First-principles data

Formula  System  Theory  Remark  Fermi level above the valence band edge [eV]  Rise of the absorption edge [eV]  Optical effective mass of the electrons [m_e]  Unscreened plasma energy [eV]
W-doped InGaZnO₄ (R3m, 6.25% of Zn sites, 7.7×10²⁰ cm⁻³)  crystal with Ga and Zn in separate layers, periodic array of neutral dopants, at the undoped r2SCAN lattice, site symmetry 3m, no spin-orbit coupling  DFT (r2SCAN)  the same calculation in HSE06 missed its lab check  3.181  1.458  0.501  2.05
carbon-doped P6₃mc InN with 1.39% substitution on the indium sublattice (4.5×10²⁰ dopant atoms/cm³)  periodic array of neutral dopants, at the undoped r2SCAN lattice, site symmetry m, no spin-orbit coupling  LAK on r2SCAN geometries  the same calculation in HSE06 missed its lab check  1.481  1.238  0.336  1.35